With DFT (LDA), we obtain for In5N4P (R3m) (at 20 GPa) a DOS within ~0.2 eV of E$_F$ of 0.061 states/eV per atom.
Calculations on hexagonal ordered Sc$_2$In$_{0.5}$Al$_{0.5}$ (No. 187) with r²SCAN+SOC yield a DOS within ~0.2 eV of E$_F$ of 1.259 states/eV per atom.
With rev-vdW-DF2, we obtain for Ti2HfN3 (Immm) a DOS within ~0.2 eV of E$_F$ of 0.418 states/eV per atom.
Calculations on cubic ScCdNi$_4$ (No. 216) (uniaxial [001] strain of +2%) with DFT (LDA) yield a DOS within ~0.2 eV of E$_F$ of 0.652 states/eV per atom, an E$_{strained}$ − E$_{unstrained}$ of 2.619 meV atom⁻¹ and an axial stress under uniaxial loading (tensile positive) of 3.543 GPa.
Calculations on Nb3W5 (Im-3m) with DFT-r2SCAN yield a DOS within ~0.2 eV of E$_F$ of 0.442 states/eV per atom.
Calculations on hexagonal NiCu (No. 187) (fixed PdCu cell) with DFT-r2SCAN yield a DOS within ~0.2 eV of E$_F$ of 0.942 states/eV per atom, an average electron speed at the Fermi level of 3.849 10⁵ m/s, a DOS spin polarization near E$_F$ of -62.26 %, a largest local magnetic moment (spin contribution) of 0.692 μB, an unscreened plasma energy averaged over polarisation directions of 6.336 eV and a ħω_p,ab of 6.250 eV.
Calculations on tetragonal HfTiIn (No. 129) (fixed HfZrIn cell) with rMS-RPBEl yield a DOS within ~0.2 eV of E$_F$ of 0.969 states/eV per atom.
Calculations on Pd2CuSn2 (P-3m1) (on the lattice of Pd2AgSn2) with HISS+SOC yield a DOS within ~0.2 eV of E$_F$ of 0.239 states/eV per atom.
Calculations on W2Ag2CuAl3 (P4mm) with LAK yield a DOS within ~0.2 eV of E$_F$ of 0.532 states/eV per atom.
With DFT-PBEsol, we obtain for tetragonal ordered Sr$_{0.5}$Ca$_{1.5}$Cu (No. 99) a DOS within ~0.2 eV of E$_F$ of 0.931 states/eV per atom, a shear modulus (VRH average) of 15.70 GPa, a Young's modulus E in the Hill approximation of 39.46 GPa, an elastic stiffness c11 of 58.90 GPa, an elastic stiffness c12 of 10.84 GPa and an elastic stiffness c13 of 14.40 GPa.
With DFT-PBEsol, we obtain for cubic CrMn$_2$Ga (No. 225) (under biaxial strain of +2.4% in the (001) plane, other dimensions fixed) (remark: doubtful) a DOS within ~0.2 eV of E$_F$ of 0.883 states/eV per atom, an average electron speed at the Fermi level of 1.826 10⁵ m/s, a DOS spin polarization near E$_F$ of -87.69 %, a largest local magnetic moment (spin contribution) of 1.182 μB, an E$_{strained}$ − E$_{unstrained}$ of 18.50 meV atom⁻¹ and a ⟨σ$_∥$⟩ (tension positive) of 9.846 GPa.
Calculations on hexagonal Sc$_2$Si (No. 194) with DFT-r2SCAN yield a DOS within ~0.2 eV of E$_F$ of 1.262 states/eV per atom.